At the HSE06 level, SiBrCl2 [C2/m] shows a formation energy from the elements of -1.13 eV per atom.

According to r2SCAN, TlPb [P4/mmm] has a formation energy from the elements of 0.00 eV per atom.

At the DD-RSH-CAM level, PrInO3 perovskite (remark: 4f levels left out) shows a calculated band gap of 5.25 eV.

At the r2SCAN level, Pd4Sn [I4/m] shows a phonon-limited resistivity at 300 K along the most conductive direction (r2SCAN) of 5.33 μΩ cm, a ratio of the largest to the smallest principal resistivity calculated with r2SCAN of 1.04, a ρph(77 K) from Ziman's formula with r2SCAN of 1.00 μΩ cm, a r2SCAN phonon-limited TCR at 300 K of 0.352 % per K, a r2SCAN Drude scattering time τ at 300 K of 24.3 fs and a ħω_p (r²SCAN) of 6.06 eV.

According to r2SCAN, MgNi3Si2 [P6/mmm] has a modulus of rigidity of 83 GPa and a modulus of elasticity in tension of 212 GPa.

According to HSE06+D3, SbAsS3 [Pnma] has a calculated smallest valence-to-conduction band separation at the same k-point of 1.27 eV, a ρ of 4.51 g/cm^3 and a formation energy with respect to competing phases of 28 meV per atom. Measurements on SbAsS3 (getchellite, P21/c) find a density of 3.98 g/cm³ (synthetic, X-ray density).

At the r2SCAN level, Ge(TeO3)2 [P21/c] shows a ρ of 5.10 g/cm^3, a formation energy with respect to competing phases of -13 meV per atom and an E_coh of 4.15 eV per atom.

At the r2SCAN level, D03 Ta3W [Fm-3m] shows a mean interband contribution to Im ε between 800 and 2500 nm of 8.4, a volume-normalized absorption cross-section of a small spherical particle in water, averaged over λ = 700–1350 nm of 6.1 μm² per μm³ and a volume-normalized absorption cross-section of a small spherical particle in water, averaged over λ = 400–700 nm of 14.7 μm² per μm³.